With optB88-vdW, we obtain for GaNbS2Se2 (Pm) a lowest optical phonon at the zone centre (negative if imaginary) of -68.17 cm⁻¹.
Calculations on Co3Pd2 (I4/mmm) with MACE-MPA-0 (machine-learned potential) yield a lowest optical phonon at the zone centre (negative if imaginary) of 91.36 cm⁻¹.